r²SCAN+rVV10//rev-vdW-DF2 gives H2 adsorbed on Mo(110) precovered with 2.9 (CH3)3CN per nm² (1.75 nm² cell) (remark: the same calculation in rev-vdW-DF2 missed its lab check on clean surfaces; an adsorbed state may be short-lived; it may split as it lands; the clean surface's cell may differ in width) a ΔE$_{ads}$ relative to the clean surface (positive = weaker adsorption) of 0.02 eV.
r²SCAN+rVV10//rev-vdW-DF2 predicts that Al(CH3)3 adsorbed on Al-terminated θ-CuAl2(001) precovered with 2.2 acac per nm² (1.83 nm² cell, acac: acetylacetonate) (remark: the same calculation in rev-vdW-DF2 missed its lab check on clean surfaces; the layer has a lower arrangement that the search missed; the clean surface's cell may differ in width; it binds differently on the clean surface) has a ΔE$_{ads}$ relative to the clean surface (positive = weaker adsorption) of 0.64 eV.
r²SCAN+rVV10//rev-vdW-DF2 gives CO2 adsorbed on Rh(211) precovered with 15.0 O per nm² (1.07 nm² cell) (remark: the same calculation in rev-vdW-DF2 missed its lab check on clean surfaces; the surface itself rearranges; the search may have missed a lower arrangement of the layer; the slab's lower magnetic state isn't used; it binds differently on the clean surface) a ΔE$_{ads}$ relative to the clean surface (positive = weaker adsorption) of 0.74 eV.
RPBE//rev-vdW-DF2 predicts that Ru(EtCp)(dmpd) adsorbed on Ru(0001) precovered with 7.5 NH per nm² (1.59 nm² cell, dmpd: 2,4-dimethylpentadienyl) (remark: the same calculation in rev-vdW-DF2 missed its lab check on clean surfaces; it binds differently on the clean surface) has a ΔE$_{ads}$ relative to the clean surface (positive = weaker adsorption) of -0.02 eV.